DFT results

Task: estimate the r²SCAN result for the (110) surface of half-Heusler MgCuSb (space group F-43m) (ending in MgCuSb over MgCuSb).
Answer: outer atoms move out from slab middle (Mg) -0.06 Å, outer atoms move out from slab middle (Cu) -0.13 Å and outer atoms move out from slab middle (Sb) 0.11 Å

Q: What does r²SCAN give for a (111)-oriented alpha-lithium oxide surface (outermost layer Li, subsurface O, from the bulk band edges)?
A: The electron affinity is -1.65 eV.

Q: What does r2SCAN+U give for LaCrTeO6 (0001) (space group P-31c) (terminated by a half-occupied layer of La over 3 O)?
A: The outer atoms move out from slab middle (La) is -0.58 Å.

Task: estimate the r2SCAN+rVV10 on a learned potential's paths result for Ba vacancy hopping in Al<sub>2</sub>Ba<sub>2</sub>P<sub>4</sub>Sr (space group C2/m) (ion charge: 2, path: the easiest).
Answer: migration barrier 0.77 eV